Calculated properties

## ZrAgSn [P63mc, No. 186]
r²SCAN results
average QTAIM charge of Zr: 1.25 e
average QTAIM charge of Ag: -0.68 e
average QTAIM charge of Sn: -0.57 e

## C14H11Cl2NO [P-1]
r2SCAN+rVV10 results
average QTAIM charge of C: 0.13 e
average QTAIM charge of H: 0.11 e
average QTAIM charge of O: -1.21 e
average QTAIM charge of N: -1.30 e
average QTAIM charge of Cl: -0.26 e

## C12H8ClNO5S [P-1, No. 2]
r2SCAN+rVV10 results
average QTAIM charge of C: 0.06 e
average QTAIM charge of H: 0.11 e
average QTAIM charge of O: -0.99 e
average QTAIM charge of N: 0.38 e
average QTAIM charge of S: 3.25 e
average QTAIM charge of Cl: -0.24 e

## MnPO4 [C2/c, No. 15]
r2SCAN+U results
average QTAIM charge of Mn: 1.93 e
average QTAIM charge of P: 3.88 e
average QTAIM charge of O: -1.45 e

## V2ZnC [R3m, No. 160]
r²SCAN results
average QTAIM charge of V: 1.16 e
average QTAIM charge of Zn: -0.49 e
average QTAIM charge of C: -1.83 e

## Ca2Ni3Rh [R-3m, No. 166]
r²SCAN results
average QTAIM charge of Ca: 1.28 e
average QTAIM charge of Ni: -0.51 e
average QTAIM charge of Rh: -1.03 e

## BaAu2Bi2 [I4/mmm, No. 139]
r2SCAN+rVV10 results
average QTAIM charge of Ba: 1.38 e
average QTAIM charge of Au: -0.74 e
average QTAIM charge of Bi: 0.06 e

## Sr2Ca3Mg2 [Cmmm]
r²SCAN results
average QTAIM charge of Sr: 0.79 e
average QTAIM charge of Ca: 0.71 e
average QTAIM charge of Mg: -1.86 e

## SrPbF4 [P4/mmm, No. 123]
r²SCAN results
average QTAIM charge of Sr: 1.73 e
average QTAIM charge of Pb: 1.62 e
average QTAIM charge of F: -0.84 e

## La2CoInGa [P4/mmm, No. 123]
r²SCAN results
average QTAIM charge of La: 1.20 e
average QTAIM charge of Co: -0.92 e
average QTAIM charge of In: -1.11 e
average QTAIM charge of Ga: -0.37 e

## Pt4CuSn [C2/m]
r²SCAN results
average QTAIM charge of Pt: -0.39 e
average QTAIM charge of Cu: 0.39 e
average QTAIM charge of Sn: 1.18 e

## Ag2InSnTe4 [I-42m]
r2SCAN+rVV10 results
average QTAIM charge of Ag: 0.13 e
average QTAIM charge of In: 0.80 e
average QTAIM charge of Sn: 0.74 e
average QTAIM charge of Te: -0.45 e

## LiTlPb2Br6 [R3, No. 146]
r2SCAN+rVV10 results
average QTAIM charge of Li: 0.92 e
average QTAIM charge of Tl: 0.68 e
average QTAIM charge of Pb: 1.21 e
average QTAIM charge of Br: -0.67 e

## Ho5Au2Bi [I4/mcm, No. 140]
r²SCAN results
average QTAIM charge of Ho: 1.34 e
average QTAIM charge of Au: -2.31 e
average QTAIM charge of Bi: -1.96 e

## CsPdRu2O8 [C2/m, No. 12]
r²SCAN results
average QTAIM charge of Cs: 0.92 e
average QTAIM charge of Pd: 1.30 e
average QTAIM charge of Ru: 2.12 e
average QTAIM charge of O: -0.81 e

## Ca2PbNpO6 [R3, No. 146]
r2SCAN+U results
average QTAIM charge of Ca: 1.60 e
average QTAIM charge of Pb: 1.40 e
average QTAIM charge of Np: 2.78 e
average QTAIM charge of O: -1.23 e

## ScHf [P-6m2]
r²SCAN results
average QTAIM charge of Sc: 1.08 e
average QTAIM charge of Hf: -1.08 e

## Y4IrIn [F-43m, No. 216]
r²SCAN results
average QTAIM charge of Y: 1.20 e
average QTAIM charge of Ir: -3.00 e
average QTAIM charge of In: -1.71 e

## La3Sn4 [Cmcm, No. 63]
r²SCAN results
average QTAIM charge of La: 1.39 e
average QTAIM charge of Sn: -1.04 e

## Ag2Te2Se [P-1]
r2SCAN+rVV10 results
average QTAIM charge of Ag: 0.16 e
average QTAIM charge of Te: 0.00 e
average QTAIM charge of Se: -0.33 e

## ordered CaTe0.8S0.2 [Immm, No. 71]
r2SCAN+rVV10 results
average QTAIM charge of Ca: 1.48 e
average QTAIM charge of Te: -1.47 e
average QTAIM charge of S: -1.56 e

## CrNb2Se4 [C2/m]
r²SCAN results
average QTAIM charge of Cr: 1.15 e
average QTAIM charge of Nb: 1.29 e
average QTAIM charge of Se: -0.93 e

## Ba3Ca4Mg [P4/mmm]
r²SCAN results
average QTAIM charge of Ba: 0.49 e
average QTAIM charge of Ca: 0.08 e
average QTAIM charge of Mg: -1.79 e

## LaCuSi2 [Cmcm, No. 63]
r²SCAN results
average QTAIM charge of La: 1.48 e
average QTAIM charge of Cu: -0.45 e
average QTAIM charge of Si: -0.51 e